DFT results

At the GW (G0W0@PBE) level, Ga₄P₂AsSb [Pmm2, no. 25] shows a computed band gap of 0.94 eV.